First-principles data

Calculations on an O atom (neighbours Ga at 1.85 Å (which has 5 O), Ga at 1.92 Å (4 O), Ga at 1.96 Å (4 O); 2.35 Å from the defect) at an O vacancy holding one H (charge -1; as H on metal; the missing O was bonded to 3 Ga; nearest metals Ga at 1.5 Å, Ga at 1.7 Å, Ga at 2.0 Å, Ga at 3.1 Å and Ga at 3.3 Å) in amorphous Ga₂O₃ with DFT-r2SCAN (remark: such values missed their lab check; a learned potential made the glass; metals trap two of the electrons) yield a quadrupole coupling C_Q of ¹⁷O of 5.65 MHz and a field-gradient asymmetry η of 0.42. With LAK on r2SCAN geometries, we obtain for an O atom (bonded to 1 Ga and 3 Zn; 3.43 Å from the defect) at an O vacancy with one H 3.4 Å away (charge -1; as H on metal; the missing O was bonded to 3 In and 1 Ga; the metals nearest to the vacant site are Ga at 1.5 Å, Zn at 1.9 Å, Ga at 2.2 Å, Zn at 3.2 Å and Ga at 3.3 Å) in amorphous InGaZnO₄ (remark: such values missed their lab check; a learned potential made the glass; metals trap two of the electrons, and in HSE06 such forms are almost never as stable as charge +1) a quadrupole coupling C_Q of ¹⁷O of -2.30 MHz. Calculations on an O atom (bonded to 4 In at 2.14 to 2.20 Å) in amorphous In₂O₃ (defect-free quenched configuration #6) with DFT-r2SCAN (remark: such values missed their lab check; a learned potential made the glass) yield a quadrupole coupling C_Q of ¹⁷O of 1.45 MHz and a field-gradient asymmetry η of 0.46. Calculations on an O atom (bonded to 2 Ga and 1 Zn; 2.95 Å from the defect) at an O vacancy (charge 0; the missing O was bonded to 1 In, 1 Ga and 2 Zn; nearest metals Ga at 1.6 Å, Zn at 1.7 Å, In at 2.1 Å, Zn at 2.6 Å and Ga at 3.3 Å) in amorphous mixed oxide of indium, gallium and zinc in the atomic proportions 1:1:4 with DFT-r2SCAN (remark: such values missed their lab check; a learned potential made the glass) yield a quadrupole coupling C_Q of ¹⁷O of 3.63 MHz and a field-gradient asymmetry η of 0.78. Calculations on an O atom (bonded to 3 In and 1 Ga; 3.14 Å from the defect) at interstitial H (charge -1; as a hydroxyl; nearest metals In at 2.5 Å, Ga at 2.6 Å, In at 2.6 Å, In at 2.7 Å and In at 3.3 Å) in amorphous In-Ga oxide (In:Ga = 2:1) with DFT-r2SCAN (remark: such values missed their lab check; a learned potential made the glass; metals trap two of the electrons, and in HSE06 such forms are almost never as stable as charge +1) yield a quadrupole coupling C_Q of ¹⁷O of -1.50 MHz and a field-gradient asymmetry η of 0.68. Calculations on an O atom (of a hydroxyl; neighbours Ga at 1.94 Å (which has 3 O), Zn at 2.10 Å (4 O), Zn at 2.12 Å (4 O); H at 0.981 Å; 0.98 Å from the defect) at interstitial H (charge -1; as a hydroxyl; nearest metals Zn at 2.4 Å, Zn at 2.5 Å, Ga at 2.6 Å, Zn at 2.7 Å and Ga at 3.2 Å) in a-Ga-Zn-O (cation ratio Ga:Zn = 1:2) with HSE06 on r2SCAN geometries (remark: such values missed their lab check; a learned potential made the glass; the structure isn't a minimum in HSE06; metals trap two of the electrons, and in HSE06 such forms are almost never as stable as charge +1; includes a lasting rearrangement of the glass) yield a quadrupole coupling C_Q of ¹⁷O of -5.78 MHz and a field-gradient asymmetry η of 0.51. With LAK on r2SCAN geometries, we obtain for an O atom (bonded to 2 In and 2 Zn; 3.44 Å from the defect) at an O vacancy holding two H (charge 0; as two H on metals; the missing O was bonded to 2 In and 2 Zn; nearest metals In at 2.1 Å, Zn at 2.3 Å, In at 2.4 Å, Zn at 2.6 Å and Zn at 3.7 Å) in amorphous mixed oxide of indium, gallium and zinc in the atomic proportions 5:1:3 (remark: such values missed their lab check; a learned potential made the glass) a quadrupole coupling C_Q of ¹⁷O of -1.16 MHz. With DFT-r2SCAN, we obtain for an O atom (bonded to 3 In; 3.15 Å from the defect) at an O vacancy (charge +2; the missing O was bonded to 4 In; nearest metals In at 2.0 Å, In at 2.6 Å, In at 2.6 Å, In at 2.7 Å and In at 3.6 Å) in amorphous mixed oxide of indium, gallium and zinc in the atomic proportions 4:1:1 (remark: such values missed their lab check; a learned potential made the glass; includes a lasting rearrangement of the glass) a quadrupole coupling C_Q of ¹⁷O of 5.18 MHz and a field-gradient asymmetry η of 0.43.